DFT results

compound, symmetry, system, theory, remark, result
Bi2SO6, Ccce, -, DFT (r2SCAN), -, mean atomic volume 13 Å³ per atom
Ba4P2O, Cmce, -1% biaxial strain in the (001) plane, PET-MAD-S 1.6 (machine-learned potential), -, elastic strain energy 1.154 meV per atom; ⟨σ∥⟩ (tension positive) -0.583 GPa
K6O2S, P-31m, -, DFT-PBEsol, -, electron band mass 0.38 m0
ZnCuTiMg, F-43m, +2% biaxial strain in the (110) plane, DFT (r2SCAN), -, wavenumber of the lowest-lying optical phonon at the Brillouin zone centre (negative if imaginary) 107.2 cm-1
AuPtTi₂, P4/mmm, on the lattice of Ti2PtPd, hybrid DFT (HSE06), -, N(E) within ~0.2 eV of EF 0.527 states/eV per atom; spin polarization near the Fermi level 20.81 %; max. atomic spin moment ms 0.792 Bohr magnetons
La₂ZnSiO₆, R-3, -, hybrid DFT (HSE06), -, calculated minimum direct band gap 5.928 eV
SrSc₂O₄ (strontium scandate), Fd-3m, -, BLYP, -, mean atomic volume 15 Å³ per atom
Ga₂Zr₂La, Fmmm, -, PET-OMAD-S (machine-learned potential), -, mean atomic volume 23 Å³ per atom
AlSbSiS, P3m1, -, MACE-MPA-0+D3(BJ) (machine-learned potential), -, mean atomic volume 25 Å³ per atom
SbPO4, Cmcm, -, DFT-PBEsol, -, formation energy from the elements -2.0 eV/atom
CuRh₂Hf₃, P4/mmm, on the lattice of Hf3Co2Cu, MS-PBEl, -, N(E) within ~0.2 eV of EF 0.755 states/eV per atom
In₄CdP₄Se, R3m, -, DFT-PBEsol, -, elastic stiffness coefficient c13 38.09 GPa; elastic stiffness coefficient c33 116.3 GPa; elastic stiffness coefficient c44 23.87 GPa; polycrystalline Poisson's ratio ν (Hill average) 0.307; polycrystalline longitudinal sound velocity 4.510 km s⁻¹; polycrystalline transverse sound velocity 2.380 km s⁻¹
ordered Sc₀.₂₅In₀.₅Al₀.₂₅N, Cmmm, -, DFT-PBEsol, -, elastic Debye temperature θD 621.2 K
ordered In₀.₈Ga₀.₂As₀.₂Sb₀.₈, Imm2, "+2.4% biaxial strain in the (001) plane, other dimensions held", DFT-PBEsol, -, wavenumber of the lowest-lying optical phonon at the Brillouin zone centre (negative if imaginary) 35.30 cm-1
Ta4C3O, Pm-3m, -, DFT (r2SCAN), doubtful: the cell and its end members may not have kept one structure, energy relative to the composition-weighted average of TaC and TaO in their Fm-3m forms -48.07 meV per atom
GeSe, Pnma, on the lattice of SnSe, r2SCAN+rVV10, -, highest zone-center phonon frequency of the computed cell 238.3 cm-1
TaLi₇O₆, R3, +2.4% uniaxial strain along [0001], DFT-PBEsol, without LO-TO splitting, ω_max(Γ) 734 cm-1
Ca₃NSb, P6₃/mmc, -, hybrid DFT (HSE06), -, formation energy from the elements -1.1 eV/atom
BiSbSTeSe, Cm, -, HSE06+D3(BJ), -, calculated Eg 0.6 eV
NbLaCaBaO₆, I-4, -, r2SCAN+D3(BJ)-ATM, doubtful: the cell and its end members may not have kept one structure, energy relative to the composition-weighted average of Ba₂LaNbO₆ and Ca₂LaNbO₆ in their I4/m forms -9.470 meV per atom
AuSr₂P, Fm-3m, -, PET-MAD-S 1.6 (machine-learned potential), -, VRH shear modulus G 28.33 GPa; Young's modulus E in the Hill approximation 70.82 GPa; elastic stiffness coefficient c11 110.7 GPa; elastic stiffness coefficient c12 15.48 GPa; elastic stiffness coefficient c44 19.75 GPa; polycrystalline Poisson's ratio ν (Hill average) 0.250
ZnCdSrSi₂, I-4m2, -, SevenNet-l3i5 (machine-learned potential), -, bulk modulus B0 52 GPa
Si₃C, P3m1, at 15 GPa, DFT (r2SCAN), -, N(E) within ~0.2 eV of EF 0.259 states/eV per atom; Fermi-surface average of vF 6.847 10⁵ m/s
V2Se2BrCl, Pm, -, SOGGA11-X, -, magnetic moment per atom 0.7 μB per atom
In₄As₂NP, Cm, -, DFT (r2SCAN), -, calculated Eg 0.0 eV
HgCPN, P2₁/m, -, rVV10, -, electron band mass 0.95 m0
ordered Cs₀.₂₅Rb₀.₅Li₀.₂₅F, Imm2, -, PET-MAD-S 1.6 (machine-learned potential), -, mean atomic volume 20 Å³ per atom
LaMgNO, Pmc2₁, -, DFT-PBEsol, without LO-TO splitting, ω_max(Γ) 513 cm-1
La4Zn4AsP3, Imm2, -, hybrid DFT (HSE06), -, N(E) within ~0.4 eV of EF 0.277 states/eV per atom; energy relative to the composition-weighted average of LaZnAs and LaZnP in their P63/mmc forms 3.549 meV per atom
MgScTiCSn, Pmmm, -, PBEsol+DMFT, -, max. long-lived d moment (PM state) 0.335 Bohr magnetons; instantaneous d-shell moment (maximum over sites) 1.627 Bohr magnetons; quasiparticle mass enhancement factor m*/mb 1.294
Ag₂WS₄ (silver tungsten sulfide), I-42m, -, rVV10, -, formation energy from the elements -0.4 eV/atom
Heusler HfPd2Al, Fm-3m, -, DFT (LDA), -, N(E) within ~0.4 eV of EF 0.551 states/eV per atom